DFT results

At the HSE03 level, wurtzite GaN shows a calculated minimum direct band gap of 2.985 eV. In experiments on it, the band gap is 3.3 eV (298 K).
At the rSCAN level, hcp Hf (space group P6_3/mmc) shows a DOS near EF (about ±0.2 eV) of 0.729 states/eV per atom.
At the PET-OMat-S (machine-learned potential) level, CrMn2Sn (space group Fm-3m) shows a K0 of 40 GPa.
At the PBE level, VP2O7 (space group P2_1) (under biaxial strain of +2.4% in the (100) plane) shows a largest on-site spin moment of 0.797 μB, a strain energy per atom of 3.949 meV/atom and a mean in-plane stress σ∥ (positive = tensile) of 2.470 GPa.
At the PBEsol level, B4N3P (space group Cm) (+1.5% biaxial strain in the (001) plane) shows a mh* (harmonic average over directions) of 0.359 m_0, a strain energy per atom of 6.522 meV/atom and a mean in-plane stress σ∥ (positive = tensile) of 9.490 GPa.
At the r2SCAN level, CuCrF4 (space group I4_1md) shows a largest on-site spin moment of 3.190 μB.
According to PBE, GaAlS3 (space group Cm) has a formation energy of -0.82 eV atom⁻¹.
At the SevenNet-0 (machine-learned potential) level, GeZn3O4 (space group P3m1) (remark: without LO-TO splitting) shows an ω_max(Γ) of 521 cm^-1.